When a (110)-oriented orthorhombic SiS2 surface (space group Ibam) is calculated with r2SCAN, the ionization energy is 6.52 eV.
When the (010) surface of Ba3Ti2O7 (space group Fmm2) is calculated with r2SCAN, the ionization energy is 3.38 eV.
We ran r2SCAN+rVV10 on the (010) surface of CdGa4Sb4Se (space group Pmn21) and found that its ionization energy is 4.48 eV.
When the (21-31) surface of TeO3 (space group R-3c) is calculated with r2SCAN, the ionization energy is 6.33 eV.
When the (100) surface of Cu2SnTe2S (space group Cmc21) is calculated with r2SCAN, the ionization energy is 4.63 eV.
We ran r2SCAN on a (100)-oriented Lu2MnSe4 spinel surface and found that its ionization energy is 5.69 eV.
When a (112)-oriented CdZnS2 surface (space group P-4m2) is calculated with r2SCAN, the ionization energy is 6.26 eV.
When the (11-20) surface of wurtzite HgSe (space group P63mc) is calculated with PBEsol, the ionization energy is 5.30 eV. Experiment gives HgSe (F-43m) an ionisation energy of 5.8 eV (photoelectric threshold).
We ran r2SCAN on the (10-11) facet of boron subarsenide (B6As) and found that its ionization energy is 5.91 eV.
When the (100) surface of KI (space group Fm-3m) is calculated with r2SCAN+rVV10, the ionization energy is 5.95 eV. Experiment gives KI (Fm-3m) an ionisation energy of 7.3 eV (photoemission threshold).
When a (0001)-oriented Ca3Si4 surface (space group P63/m) is calculated with r2SCAN, the ionization energy is 3.32 eV.
When a (100)-oriented rocksalt CdO surface is calculated with r2SCAN, the ionization energy is 4.98 eV.